Computed values

crystal  system  functional  remark  result
amorphous SiO2 surface bearing 4.1 OH groups per nm²  reaction BuSH → SBu* + H* (by S-H scission, opening one of the surface's Si-O bonds; BuSH = butanethiol), cell footprint 1.45 nm²  r2SCAN+rVV10  not checked against measurements; one patch of a glass that a learned potential made; the slab has a lower form  energy change of reaction from isolated reactants to adsorbed products -0.28 eV
Cu(111) (clean surface)  reaction Hf(MeCp)2Me(OMe) → Hf(MeCp)2(OMe)* + Me* (Hf(MeCp)2Me(OMe) = methoxo(methyl)bis(methylcyclopentadienyl)hafnium) at a full inhibitor layer of acetic acid (bound by AcOH → C2H3O2* + ½ H2; 6.7 per nm²), less one molecule per cell,, cell footprint 1.48 nm²  r2SCAN+rVV10  not checked against measurements; a product has no bond to the surface, and might desorb; the inhibitors move aside, over an unknown barrier  energy change of reaction from isolated reactants to adsorbed products 0.33 eV
splitting of SiHN(CH3)2* into N(CH3)2* and SiH* on the Mo3Si(110) surface with silicon as the outermost layer  -  r2SCAN+rVV10//rev-vdW-DF2  not checked against measurements  energy of reaction with all species adsorbed separately 0.14 eV
Mo(110) (clean surface)  reaction MoO2Cl2 → MoO2Cl* + Cl* at a full inhibitor layer of acetylacetone (enol) (bound by Hacac → C5H7O2* + ½ H2; 3.3 per nm²), cell footprint 1.54 nm²  optB88-vdW//r2SCAN+rVV10  not checked against measurements  energy change of reaction from isolated reactants to adsorbed products 0.44 eV
Zn(C2H5)F* → ZnF* + C2H5* on W(110)  -  r2SCAN+rVV10//rev-vdW-DF2  this method puts whole depositions too far uphill; an adsorbate has partly split  energy of reaction with all species adsorbed separately -0.77 eV
*CH3NC(CH3)NCH2 → *CH3NC(CH3)NCH + *H over Ru(10-11)  -  rev-vdW-DF2  not checked against measurements  energy of reaction with all species adsorbed separately -0.56 eV
amorphous Si3N4 with 4.3 NH2 and 4.3 NH per 100 Å² of surface  reaction N-H* + Hf(MeCp)2Me(OMe) → N-Hf(MeCp)2Me* + MeOH (Hf(MeCp)2Me(OMe) = methoxo(methyl)bis(methylcyclopentadienyl)hafnium) at a full inhibitor layer of acetylacetone (enol) (bound by Hacac + NH2* → C5H7O2* + NH3; 3.4 per nm²), less one molecule per cell,, cell footprint 1.16 nm²  r2SCAN+rVV10  not checked against measurements; its edge-sharing tetrahedra may be unusually reactive; one patch of a glass that a learned potential made; the slab has a lower form  reaction energy to the fully separated products, referenced to the separated reactants 1.67 eV
otherwise clean Si(001)-(2×1) surface  reaction SiHCl* → Si* + HCl(g) (elimination from an adsorbed fragment; the group's Cl leaves with one of its own H atoms) bridging neighbouring atoms of two dimers in one row (Si and Si), cell cross-section 2.36 nm² parallel to the surface  RPBE//r2SCAN+rVV10  not checked against measurements; a state with two lone dangling bonds may have a lower, spin-polarized form  reaction energy ΔE_r to the isolated products 1.62 eV
reaction Ti(HN(CH3)2)N* → TiN* + HN(CH3)2* on N/Ti-terminated TiN(100)  -  optB88-vdW//rev-vdW-DF2  this method puts whole depositions too far uphill  energy of reaction with all species adsorbed separately 0.32 eV
dissociation of adsorbed CH3C(C)CCH2 into adsorbed CH3CC and adsorbed CH2C on the Ru/Si-terminated (110) surface of CsCl-type RuSi  -  rev-vdW-DF2  not checked against measurements  energy of reaction with all species adsorbed separately 0.49 eV
H-passivated GaP(001) with a 2×2 reconstruction  reaction H(g) + H* → H2(g) (abstraction by a radical) at a surface P atom, one H adsorbed on each dimer, 1.18 nm² slab cell  r2SCAN+rVV10  not checked against measurements  reaction energy with both reactants and products at infinite separation -1.26 eV
CH2CHC* + O* → CH2CC* + OH* on Ir(211)  -  optB88-vdW//rev-vdW-DF2  not checked against measurements  energy of reaction with all species adsorbed separately -0.05 eV
4H-polytype SiC, (000-1) surface with bilayer steps, remaining dangling bonds terminated by H  reaction SiH2Cl* + H* → SiH2* + HCl(g) (elimination from an adsorbed fragment; the group's Cl leaves with the other site's H, and its Si atom bonds to that site) at an atom of a step's edge and the lower terrace's nearest (Si-SiH2Cl and C-H), cell cross-section 2.62 nm² parallel to the surface  ωB97M-V//r2SCAN+rVV10 with a CCSD(T) cluster correction  not checked against measurements  reaction energy ΔE_r to the isolated products 1.74 eV; reaction energy, final state = products on the surface before desorption 1.47 eV; product desorption energy 0.27 eV
*CFO → *CF + *O over Rh(211)  -  RPBE//rev-vdW-DF2  not checked against measurements  energy of reaction with all species adsorbed separately 0.05 eV
RuCl2(CO)3* + AlCl3* -> RuCl(CO)3* + AlCl4* on Al-terminated RuAl (100)  -  RPBE//rev-vdW-DF2  this method puts whole depositions too far uphill  energy of reaction with all species adsorbed separately -0.36 eV
CH2OH_ads → CHOH_ads + H_ads on silicon-terminated tetragonal WSi2(112)  -  optB88-vdW//rev-vdW-DF2  not checked against measurements; the surface itself rearranges  energy of reaction with all species adsorbed separately 0.16 eV